First-principles data

ScMgAu4Al2 (R-3m) / r2SCAN / N(EF): 0.37 per eV per atom
orthorhombic CoLiRbO3 (Cmcm, No. 63) / r2SCAN+U / volume per atom: 12 Å³/atom
C9H11ClN4 (P-1) / r2SCAN+rVV10 / heat of formation: -0.1 eV atom⁻¹
rhombohedral Mn2Rb3O8 (R-3m, No. 166) / r2SCAN+U / distance between the nearest manganese and oxygen atoms: 1.61 angstrom / distance between the nearest rubidium and oxygen atoms: 2.90 angstrom
trigonal Cu2MgSrSi2 (P-3m1, No. 164) / r2SCAN / orbital-resolved DOS at EF for Sr 4d (eV⁻¹ per Sr atom): 0.53 / orbital-resolved DOS at EF for Cu 3d (eV⁻¹ per Cu atom): 0.14 / orbital-resolved DOS at EF for Si 3p (eV⁻¹ per Si atom): 0.62
monoclinic SnCu2AgF8 (C2/m, No. 12) / r2SCAN / magnitude of the spin contribution to the copper magnetic moment in the presence of SOC: 0.43 Bohr magnetons / net spin magnetisation including spin-orbit coupling: 0.99 μB per formula unit
CaPtAl2 (Cmcm) / r2SCAN / free-carrier plasma energy without interband screening: 4.74 eV / lowest bare plasma energy over all polarisations: 3.71 eV / energy of the lowest plasmon mode: 14.61 eV / localized surface plasmon resonance quality factor −ε1/ε2 at 633 nm: 0.40 / solar absorptance of an opaque sample: 41 % / VLT (10 nm film): 38 %
triclinic MgV4O20P4 (P-1, No. 2) / r2SCAN+U / magnetic moment: 0.1 μB per atom